Simulation summary

| compound | space group | system | functional | remark | substitution energy E_sub [eV] |
|---|---|---|---|---|---|
| In3Pd4Mg | I4/mmm, #139 | Zn_Mg defect, 1 out of 4 | r2SCAN meta-GGA | - | 0.66 |
| Sb4Te3 | R-3m, #166 | Y_Sb defect (6-fold site), 1 out of 16 | PET-OMat-S (machine-learned potential) | - | -3.03 |
| Ti3Ta3Si4 | C2 | Ga substituting for Si (site 3 of 3), 1 in 12 | r2SCAN meta-GGA | - | 0.74 |
| GaSnF5 | C2/c, #15 | Au_Sn defect, 1 out of 4 | r2SCAN meta-GGA | doubtful: it includes the strain energy of another functional's geometry | 5.00 |
| In5Ti2 | P4/mbm, #127 | Hf_Ti defect, 1 out of 8 | DFT-LDA | doubtful: it includes the strain energy of another functional's geometry | 0.03 |
| Cu3VS4 | I-42m | Ti substituting for V, 1 in 4 | r2SCAN meta-GGA | - | -0.95 |
| VSi2 | P3212 | Zn substituting for Si, 1 in 18 | AM05 | doubtful: it includes the strain energy of another functional's geometry | 1.26 |
| kesterite ZnCu2GeS4 | - | Be_Zn defect, 1 out of 4 | WC | doubtful: it includes the strain energy of another functional's geometry | -0.47 |
| NaHgPO4 | Cmcm | Si substituting for P, 1 in 4 | PET-OMat-S (machine-learned potential) | - | 1.28 |
| Y4Au3Al | Pmm2 | Zn substituting for Au (site 1 of 3), 1 in 12 | r2SCAN meta-GGA | - | 1.14 |
| In4CuAg3Te8 | P-4, #81 | Bi_Te defect (next to 1 Ag, 1 Cu and 2 In), 1 out of 16 | rev-vdW-DF2 | doubtful: it includes the strain energy of another functional's geometry | 1.13 |
| SnVW2S8 | Cm, #8 | Cr_W defect (site 1 of 2), 1 out of 4 | r2SCAN+rVV10 | doubtful: it includes the strain energy of another functional's geometry | 0.74 |
| Ru2Ba3NaO9 | P-3m1, #164 | Ca_Ba defect (site 1 of 2), 1 out of 6 | vdW-DF | doubtful: it includes the strain energy of another functional's geometry | 0.67 |
| AuKC2 | P4/mmm, #123 | Ag_Au defect, 1 out of 8 | r2SCAN+SOC | - | 0.78 |
| V2Zr3C5 | R-3m, #166 | Ti_Zr defect (site 2 of 2), 1 out of 12 | DFT (PBEsol) | doubtful: the cells may differ in a second way, such as a distortion that only some of them made, so their differences needn't come from the stated change | 0.00 |
| La3Sn4Bi | I4/mcm | Mg substituting for Sn, 1 in 16 | DFT (PBEsol) | - | 0.37 |
| V2SrP4O14 | P-1, #2 | Sb_P defect (site 1 of 2), 1 out of 8 | HSE06 hybrid DFT | doubtful: it includes the strain energy of another functional's geometry | 6.06 |
| CoNa4O4 | P-1, #2 | N_O defect (site 4 of 4), 1 out of 16 | DFT (PBEsol) | not the ground state; doubtful: two programs disagree under PBEsol | 3.87 |
| CsNaMg2Sb2 | P4mm | Bi substituting for Sb (site 2 of 2), 1 in 8 | HSE06 hybrid DFT | doubtful: it includes the strain energy of another functional's geometry | 0.36 |
| Pd2AuSe3 | P-3m1 | Bi substituting for Au, 1 in 6 | HSE06 hybrid DFT | - | -1.13 |
| ZrSSe | P3m1 | As substituting for Se (site 5 of 5), 1 in 15 | MS0 | doubtful: it includes the strain energy of another functional's geometry | 2.38 |
| rhombohedral Bi2Se3 | R-3m | Te substituting for Se (6-fold site), 1 in 21 | PBEsol+D3(BJ) | doubtful: it includes the strain energy of another functional's geometry | 0.54 |
| IrMgP | Pnma, #62 | Zn_Mg defect, 1 out of 8 | rMS-RPBEl | doubtful: it includes the strain energy of another functional's geometry | 1.33 |
| Sn2LaBa3O9 | P-3m1, #164 | Ga_Sn defect, 1 out of 4 | r2SCAN meta-GGA | - | 1.90 |
| HgMgSi2As4 | I-4, #82 | Sb_Si defect (site 2 of 2), 1 out of 16 | DFT (PBEsol) | doubtful: the k-mesh, or the interpolation on it, may be too coarse | 1.23 |
| Au2Ti | I4/mmm, #139 | Fe_Ti defect, 1 out of 9 | r2SCAN meta-GGA | - | 1.76 |
| Hf8C4N | R-3m | O substituting for C (site 1 of 2), 1 in 8 | r2SCAN meta-GGA | doubtful | -3.30 |
| CdSrCs2As2 | P-4m2, #115 | Rb_Cs defect, 1 out of 8 | PET-MAD-S 1.6+D3(BJ) (machine-learned potential) | - | 0.09 |
| Sn4IrNi3La2 | C222, #21 | Al_Sn defect (site 2 of 3), 1 out of 12 | HSE06 hybrid DFT | - | -0.04 |
| In7P2As2Sb3 | Cm, #8 | Ge_As defect (site 2 of 2), 1 out of 6 | DFT-LDA | doubtful: it includes the strain energy of another functional's geometry | 0.97 |
| Tl2SnTe5 | Fmmm | Sb substituting for Te (4-fold site), 1 in 20 | r2SCAN meta-GGA | - | 0.26 |
| B2 AlRu | - | Lu_Ru defect, 1 out of 16 | PET-MAD-S 1.6 (machine-learned potential) | - | 0.61 |